Computed values

[transition-state theory on r2SCAN+rVV10] a-Al2O3 with an OH site density of 7.2 sites/nm², reaction MoCl5 → MoCl4* + Cl* at a full inhibitor layer of butanoic acid (bound by nPrCOOH + OH* → C4H7O2* + H2O; 4.5 per nm²), less one molecule per cell,, supercell area 1.11 nm², p_gas = 10 Pa (remark: not checked against measurements; no saddle was found; one patch of a glass that a learned potential made; the product can fall back, so it assumes a further step that takes 1 s; the products lie above the transition state; the reference layer relaxed to a lower form; the slab has a lower form; with estimated vibrations): log₁₀ of the net reaction rate per surface site (s⁻¹) at 250 °C, side reactions ignored = -13.0, log₁₀ of the net reaction rate per surface site (s⁻¹) at 400 °C, side reactions ignored = -12.4, log₁₀ of the net reaction rate per surface site (s⁻¹) at 550 °C, side reactions ignored = -12.7
[transition-state theory on optB88-vdW//r2SCAN+rVV10] Ru (0001), bare, reaction Et2S → C4H9S* + H* (by C-H scission; Et2S = diethyl sulfide), supercell area 1.01 nm², p_gas = 10 Pa (remark: r2SCAN+rVV10 missed its lab check on sticking probabilities; assumes that the H is carried off): log₁₀ of the net reaction rate per surface site (s⁻¹) at 150 °C, side reactions ignored = 4.4, log₁₀ of the net reaction rate per surface site (s⁻¹) at 250 °C, side reactions ignored = 4.4, log₁₀ of the net reaction rate per surface site (s⁻¹) at 350 °C, side reactions ignored = 4.3, log₁₀ of the net reaction rate per surface site (s⁻¹) at 450 °C, side reactions ignored = 4.3
[transition-state theory on optB88-vdW//r2SCAN+rVV10] a-SiO2 with an OH site density of 4.1 sites/nm², reaction O-H* + MoO2Cl2 → O-MoO2Cl* + HCl at a full inhibitor layer of tris(dimethylamino)(methyl)silane (bound by SiMe(NMe2)3 + H* → SiC5H15N2* + C2H7N; 1.4 per nm²), supercell area 1.45 nm², p_gas = 10 Pa (remark: not checked against measurements; one patch of a glass that a learned potential made; the slab has a lower form; with estimated vibrations): log₁₀ of the net reaction rate per surface site (s⁻¹) at 250 °C, side reactions ignored = -0.7, log₁₀ of the net reaction rate per surface site (s⁻¹) at 400 °C, side reactions ignored = -0.9, log₁₀ of the net reaction rate per surface site (s⁻¹) at 550 °C, side reactions ignored = -0.9
[transition-state theory on r2SCAN+rVV10] clean (100)-oriented TiN surface, reaction butanal → C4H7O* + H* (by C-H scission, with the H going to the surface's N), supercell area 1.16 nm², p_gas = 10 Pa (remark: this method missed its lab check on sticking probabilities; the path was followed in a higher electronic state; the product can fall back, so it assumes a further step that takes 1 s; with estimated vibrations): log₁₀ of the net reaction rate per surface site (s⁻¹) at 150 °C, side reactions ignored = -8.3, log₁₀ of the net reaction rate per surface site (s⁻¹) at 250 °C, side reactions ignored = -6.8, log₁₀ of the net reaction rate per surface site (s⁻¹) at 350 °C, side reactions ignored = -7.4, log₁₀ of the net reaction rate per surface site (s⁻¹) at 450 °C, side reactions ignored = -8.2